Simulation summary

- wolfram in Pm-3n, uniaxial strain ε = +1% along [111]: EAM (force field) strain energy per atom 1.183 meV/atom, stress along the uniaxial loading direction (positive for tension) 2.534 GPa
- In3Se2S in Immm: PBEsol density of states N(E) averaged over approximately E_F ± 0.2 eV 0.446 states/eV per atom
- MoCo3Si2 in P4/mmm: r2SCAN S-wave velocity of the polycrystalline material 3.795 km/s, θ_D from the mean sound velocity 564.2 K
- Ca6HfS8 in Fm-3m, uniaxial strain ε = +3% along [111]: r2SCAN direction-averaged hole mass m_h (harmonic mean) 0.678 m_e, strain energy per atom 5.359 meV/atom, stress along the uniaxial loading direction (positive for tension) 2.465 GPa